Calculated properties

formula; space group; system; theory; remark; result
monoclinic C3 S1 Se2 Y6; C2/m, no. 12; pressure: 1.5 GPa; r²SCAN; -; "maximum distance from S to its first-shell neighbors 2.858 Å; volumetric strain -1.365 %"
Bi2O2S; Pnnm; -; HSE; -; maximum distance from S to its first-shell neighbors 3.914 Å
orthorhombic Ba2 Cu3 S5; Cmmm, no. 65; ε_biax = +3% in the (001) plane; GGA-PBEsol; -; "maximum distance from S to its first-shell neighbors 2.503 Å; relative change in the (001) interplanar spacing -1.830 %"
orthorhombic S; Cmme, no. 67; -; HSE06+D3; -; maximum distance from S to its first-shell neighbors 1.860 Å
monoclinic Bi1 S1 Te1; C2/m, no. 12; +3.6% strain applied along the [010] axis; GGA-PBEsol; doubtful; maximum distance from S to its first-shell neighbors 2.993 Å
TiS3; Cmcm; -; r²SCAN+D3(BJ); -; maximum distance from S to its first-shell neighbors 2.643 Å
Hg3ZnS2Te2; Pmm2; +1.2% biaxial strain in the (001) plane; r²SCAN; -; "maximum distance from S to its first-shell neighbors 2.606 Å; relative change in the (001) interplanar spacing -1.727 %"
monoclinic Hf1 S5 Se1 Sn2; Cm, no. 8; -4.5% strain applied along the [001] axis; r²SCAN+D3(BJ); -; "maximum distance from S to its first-shell neighbors 2.606 Å; mean ε_trans 1.462 %"
orthorhombic ordered BaS0.2Se0.8; Immm, no. 71; +1.6% strain applied along the [010] axis; r²SCAN; -; "maximum distance from S to its first-shell neighbors 3.356 Å; mean ε_trans -0.218 %"
monoclinic O1 S5 Sr1 Ta2; Cm, no. 8; +2% strain applied along the [001] axis; r²SCAN; -; "maximum distance from S to its first-shell neighbors 2.504 Å; mean ε_trans -0.418 %"
monoclinic Cd1 S1 Se1 Zn1; Cm, no. 8; ε_biax = -0.5% in the (001) plane; r²SCAN; -; "maximum distance from S to its first-shell neighbors 2.542 Å; relative change in the (001) interplanar spacing 0.526 %"
monoclinic Cu2 S1 Sc2 Te3; C2, no. 5; ε_biax = +0.5% in the (100) plane; r²SCAN; -; "maximum distance from S to its first-shell neighbors 2.437 Å; relative change in the (100) interplanar spacing -0.404 %"
orthorhombic O2 S1; Aea2, no. 41; pressure: 1 GPa; HSE06+D3; -; maximum distance from S to its first-shell neighbors 1.423 Å
alpha-SnS; Pnma; +2.4% biaxial strain in the (010) plane; r²SCAN; -; maximum distance from S to its first-shell neighbors 2.640 Å
CsSiS3; P-1; -0.75% uniaxial strain along [100]; r²SCAN; -; "maximum distance from S to its first-shell neighbors 2.385 Å; mean ε_trans 0.275 %"
SnHg2TeSSe; P21; at 1 GPa; GGA-PBEsol; doubtful; maximum distance from S to its first-shell neighbors 2.664 Å
VS; Pnma; -1% biaxial strain in the (001) plane; GGA-PBEsol; -; "maximum distance from S to its first-shell neighbors 2.472 Å; relative change in the (001) interplanar spacing 0.886 %"
orthorhombic Ge1 S2; Fdd2, no. 43; -0.8% strain applied along the [010] axis; GGA-PBEsol; -; "maximum distance from S to its first-shell neighbors 2.234 Å; mean ε_trans 0.095 %"
monoclinic K1 S2 Sb1; C2/c, no. 15; -1.5% strain applied along the [010] axis; r²SCAN; -; "maximum distance from S to its first-shell neighbors 2.773 Å; mean ε_trans 0.339 %"
SiSSe; C2/m; -1.5% biaxial strain in the (001) plane; HSE06+D3; -; "maximum distance from S to its first-shell neighbors 2.125 Å; relative change in the (001) interplanar spacing 0.310 %"
InBiS2; C2/m; at 8 GPa; GGA-PBEsol; -; "maximum distance from S to its first-shell neighbors 2.686 Å; volumetric strain -14.28 %"
orthorhombic Ba1 Mg2 S2 Se1; Immm, no. 71; -3% strain applied along the [001] axis; r²SCAN; -; "maximum distance from S to its first-shell neighbors 2.659 Å; mean ε_trans 0.800 %"
orthorhombic Ba1 Li1 S1 Sc1 Se2; Cmcm, no. 63; -; r²SCAN; -; maximum distance from S to its first-shell neighbors 2.636 Å
FeCr2S4; C2/m; -1.6% biaxial strain in the (001) plane; r²SCAN; -; "maximum distance from S to its first-shell neighbors 2.419 Å; relative change in the (001) interplanar spacing 0.651 %"
orthorhombic Cu2 S2 Si1 Te1; Imm2, no. 44; pressure: 12 GPa; r²SCAN; -; "maximum distance from S to its first-shell neighbors 2.206 Å; volumetric strain -11.27 %"
monoclinic S2 Te1; C2, no. 5; pressure: 3 GPa; r²SCAN+rVV10; -; "maximum distance from S to its first-shell neighbors 2.075 Å; volumetric strain -12.66 %"